Crystal, Space group, Case, Theory, Remark, Result, lab value
zircon (ZrSiO4), -, "cadmium incorporated on the silicon sublattice, site fraction 1/6", HSE, -, calculated largest spacing between adjacent energy levels near the Fermi level 3.050 eV; calculated E_LUMO − E_HOMO 2.329 eV; total spin magnetic moment of the cell 2 μB; highest spin magnetic moment among all atomic sites 0.511 μB, "undoped ZrSiO4 (body-centred tetragonal, I41/amd): band gap = 6.5 eV (approximate experimental value)"
RbLi2AcSb2, No. 12, -, r²SCAN, -, bulk modulus B 26 GPa, -
(100) Hf2PdCu2 surface, No. 127, film thickness 13.6 Å, r²SCAN, -, average nearest-neighbor distance ⟨d_NN⟩ 2.561 Å; vertical distance between the film's topmost and bottommost nuclei 12.17 Å; shortest nearest-neighbor distance 2.423 Å, -
YCuP, P-6m2, "(11-20) surface, 9.7 Å film", v2-sregTM, -, DOS near E_F (about ±0.2 eV) 0.596 states/eV per atom, -
NaGdSe2, R-3m, "(11-20) surface, 4.1 Å film", HSEsol, doubtful: it includes the strain energy of another functional's geometry, γ_surf 0.6 J/m2, -
HP2-silicon(IV) sulfide, -, "bismuth incorporated on the silicon sublattice (site 1 of 3), site fraction 1/12", optB88-vdW, doubtful, total spin magnetic moment of the cell 0.334 μB; highest spin magnetic moment among all atomic sites 0.072 μB, -
Rb2CdNiF6, Fm-3m, -, r²SCAN, not the ground state, highest spin magnetic moment among all atomic sites 1.755 μB, -
Ni5Pd3Au6Al2, No. 5, -, EAM (force field), -, bulk modulus B 144 GPa, -
ordered Mg0.75Cd0.125Zn0.125S, No. 123, -, GW (G0W0 from HSE06), -, calculated largest spacing between adjacent energy levels near the Fermi level 1.558 eV; calculated E_LUMO − E_HOMO 1.558 eV, -
(010) K2AuCoO4 surface, No. 38, film thickness 4.4 Å, r²SCAN, -, electron affinity 1.8 eV, -
HfTi2GeO8, No. 71, "fluorine incorporated on the oxygen sublattice (next to 1 Hf and 2 Ti), site fraction 1/32", GGA-PBEsol, "doubtful: the moment doesn't fit the electron count, so bands are partly filled on this k-mesh", total spin magnetic moment of the cell 0.766 μB; highest spin magnetic moment among all atomic sites 0.137 μB, -
(110) RbKCdO2 surface, No. 107, film thickness 8.5 Å, SOGGA, -, ionization potential (IP) 4.0 eV, -
C15 TiCo2, Fd-3m, "Hf substituting for Co, 1 in 16", HSE, -, DOS near E_F (about ±0.4 eV) 0.849 states/eV per atom, -
In5Al2N3As4, No. 160, "tin incorporated on the indium sublattice (site 5 of 5), site fraction 1/15", HSE, -, substitutional energy 0.3 eV, -
ordered Hf0.5Ti1.5CN, No. 166, "neutral titanium vacancy (next to 3 C and 3 N), 32 atoms/cell", HSE12, -, DOS near E_F (about ±0.4 eV) 0.177 states/eV per atom, -
Mg2CuAl, No. 194, -, GGA-PBEsol, -, DOS near E_F (about ±0.2 eV) 0.268 states/eV per atom, -